DFT results

HSE06-D3(BJ)//r2SCAN+rVV10 predicts that the etch step (*Si)SiH(OH)2 + HCl(g) → *SiH + SiHCl(OH)2(g) (HCl breaking the last Si-Si back bond) on Si(111) with a single hydrogen atom chemisorbed on each first-layer silicon atom (1.15 nm² slab model) (remark: its k-points omit Γ, so the gap may be too wide) has a calculated E_gap (thin slab, incl. surface states, before reaction) of 1.85 eV, a vacuum-referenced highest occupied eigenvalue of the slab prior to the step of -5.15 eV, an E_LUMO (slab, before reaction, vs. vacuum) of -3.29 eV, a calculated thin-slab energy gap at the reaction saddle point, taking surface states into account of 1.86 eV, a calculated thin-slab band gap including surface states after the reaction step and removal of any gaseous product of 1.85 eV and a highest occupied eigenvalue of the reacted slab, referenced to the vacuum level, with no gas-phase products present of -5.28 eV.